Computed values

At the ωB97X-D3(BJ) level, the transition state of the gas-phase protolysis NbCp(CO)4 + HI → NbI(CO)4 + CpH (singlet path) shows a Nb-C distance (breaking bond) of 2.35 Å, a Nb-C Mayer bond order (breaking bond) of 1.85, a H-I distance (breaking bond) of 2.22 Å, a H-I Mayer bond order (breaking bond) of 0.43, a Nb-I distance (forming bond) of 3.99 Å and a Nb-I Mayer bond order (forming bond) of 0.15.